- zinc-blende AlP in F4̄3m, no. 216, Cᵢ center: DD-RSH-CAM dNN(C–P) at q = +2 1.62 Å, dNN(C–P) at q = +1 1.65 Å, dNN(C–P) at q = 0 1.70 Å, dNN(C–P) at q = -1 1.76 Å, dNN(C–P) at q = -2 1.86 Å
- zinc-blende GaP in F-43m, C on Ga's site: DD-RSH-CAM dNN(C–P) at q = -2 1.81 Å, C dopant offset from the lattice site at q = -2 0.88 Å